A missing O atom neighboring a substitutional Hf impurity at the Si site in quartz (silicon(IV) oxide) [P3₂21] (M_tot = 0 μ_B at q = +2, M_tot = 1 μ_B at q = +1, metastable state at q = +2) was studied in HSE (remark: one charge is never the lowest (negative U); one vibration describes it poorly; such barriers missed their lab check, and real ones can be far lower), where its classical barrier to hole trapping by the defect in charge state +1, from configuration-coordinate curves equals 0.05 eV.

Within GGA-PBEsol, Ni2 cluster adsorbed on the bare (100) surface of distorted cubic TaN (lowest-energy structure lying parallel to the surface) (remark: a soft, vacancy-free slab, unlike the real crystal) is found to have a minimum Ni-Ni interatomic distance in the cluster of 2.33 Å, a shortest bond length to surface N of 1.80 Å, an overall charge state of the cluster from Bader charge analysis of -0.33 e, a cluster-projected net spin moment, Hirshfeld scheme of 0.0 μ_B and a metal–support adhesion energy of the whole cluster, with the free cluster held in its adsorbed shape (positive if bound) of 5.94 eV.

Within transition-state theory on ωB97M(2)//PBE0-D3(BJ), the gas-phase reaction AlCl2(OEt) → AlCl2(OH) + C2H4 (remark: not checked against measurements) is found to have a log10(k∞/s⁻¹) at 200 °C of -15.7, a log10(k∞/s⁻¹) at 300 °C of -10.7 and a log10(k∞/s⁻¹) at 400 °C of -7.1.

An O atom (bonded to 1 In, 1 Ga and 2 Zn; to 1 In, 1 Ga and 1 Zn without the defect; 2.94 Å from the defect) at interstitial H (charge -1; as H on metal; nearest metals Ga at 1.6 Å, Ga at 2.2 Å, In at 2.2 Å, Ga at 2.8 Å and Zn at 3.0 Å) in amorphous InGaZnO4 (cooled at 270 K/ps) was studied in r²SCAN (remark: such values missed their lab check; a learned potential made the glass; usually not the lowest form at this charge), where its oxygen-17 quadrupolar coupling C_Q equals 3.83 MHz and its asymmetry parameter η of the electric field gradient tensor equals 0.42.

Within HSE06 ΔSCF, a Hf atom (bonded to 7 O at 2.02 to 2.25 Å; 6.4 Å into the orthorhombic Hf0.5Zr0.5O2 from the interface) in a stack of (100)-oriented orthorhombic Hf₀.₅Zr₀.₅O₂ on amorphous SiO₂ (remark: atoms' shifts narrowly missed their lab check; one small model of the interface; the alloy is an ordered stand-in; the frozen core made Hf's shifts 21% too large in test molecules) is found to have a Hf 4f core-electron binding-energy shift ΔEb against the site-averaged value inside orthorhombic Hf₀.₅Zr₀.₅O₂ of -0.01 eV.

Within r2SCAN-D4//rev-vdW-DF2, the sublimation Hf2(C5H12N3)6Cl2(s) → Hf2(C5H12N3)6Cl2(g) (C5H12N3 has SMILES CN(C)C(=[N-])N(C)C) (P1̄ molecular crystal with 1 formula unit in the primitive unit cell) (remark: the same calculation in rev-vdW-DF2 missed its lab check on differences between like compounds) is found to have a sublimation energy excluding zero-point and thermal contributions of 221.1 kJ mol⁻¹, a ΔH_sub(298 K) estimated as ΔE_static − 2RT of 216.1 kJ mol⁻¹ and a D4 dispersion correction to the static sublimation energy of 139.1 kJ mol⁻¹.

A C atom (bonded to H, C and S, and to O of the surface) of intact adsorbed thiophene on Ru(0001) with a quarter monolayer of atomic oxygen adsorbed at hcp hollows in a (2×2) arrangement (surface coverage 0.99 nm⁻²) was studied in PBEsol ΔSCF on r2SCAN+rVV10 geometries (remark: not checked against measurements; partly dissociated, with a bond stretched by over 18%; a bond of the surface opens), where its core-level C 1s binding-energy shift (relative to C bonded to H, C and S in gaseous thiophene, after adding the adsorbate-free surface's work function) equals 0.18 eV.

Within r2SCAN+rVV10, AlMe2(OiPr) adsorbed on TiN(111), with a full layer of O in the places of the next N (molecular adsorption, coverage 1.08 nm⁻²) (remark: an idealized termination; a bond of the surface opens) is found to have an E_def,surf of 1.99 eV, an energy cost of distorting the adsorbate from its free geometry to its adsorbed geometry of 1.40 eV, an interaction term of the adsorption energy, with adsorbate and surface in their deformed geometries of -5.56 eV and a non-local van der Waals contribution to the adsorption energy of -0.49 eV.

a free-standing (011) slab of monoclinic (P21/c) Hf₀.₅Zr₀.₅O₂ with 16 cation layers (bare, with alternating planes of hafnium and zirconium) was studied in r2SCAN+rVV10 (remark: not checked against measurements), where its avg. cation Bader charge, cation layer no. 1 from higher-vacuum-level surface equals 2.59 e, its avg. cation Bader charge, cation layer no. 2 from higher-vacuum-level surface equals 2.65 e, its avg. cation Bader charge, cation layer no. 3 from higher-vacuum-level surface equals 2.66 e, its avg. cation Bader charge, cation layer no. 4 from higher-vacuum-level surface equals 2.66 e, its avg. cation Bader charge, cation layer no. 5 from higher-vacuum-level surface equals 2.66 e and its avg. cation Bader charge, cation layer no. 6 from higher-vacuum-level surface equals 2.66 e.

Si on N's site in wurtzite GaN [P63mc] (charge 0, spin 1/2, about C1 symmetry, nucleus: Ga with 3 N at 1.95 Å and 1 Si at 2.22 Å, 2.22 Å from the atom with the most spin) was studied in PBEsol on HSE06 geometries, where its CQ(⁶⁹Ga) equals -16.7 MHz and its atomic spin population (Voronoi partitioning) equals 0.002 electrons.

Within optB86b-vdW on r2SCAN geometries, dissolved Si in Ta4N5 [I4/m] (rich limits set by the pure elements or spontaneous vacancies, ignoring other compounds) (remark: not checked against measurements) is found to have an equilibrium activation energy for diffusion by the interstitial mechanism, relative to its most stable site (Ta-rich limit) of 4.61 eV and an equilibrium activation energy for diffusion by the interstitial mechanism, relative to its most stable site (N-rich limit) of 6.82 eV.

Interstitial F next to interstitial H in monoclinic ZrO2 [P21/c] (charge +1, spin 1/2, about C1 symmetry, nucleus: O with 1 F at 2.14 Å, 3 Zr at 2.19 to 2.23 Å and 1 O at 2.25 Å, with the most spin) was studied in HSE, where its isotropic ¹⁷O HFCC equals -63.1 MHz, its ¹⁷O anisotropic HFCC A_aniso (A∥ = A_iso + 2A_aniso) equals -116 MHz, its ¹⁷O quadrupole coupling constant equals -11.7 MHz, its ηQ equals 0.18, its atomic spin population (Voronoi partitioning) equals 0.728 electrons and its s-orbital spin population in the atom's PAW sphere equals 0.013 electrons.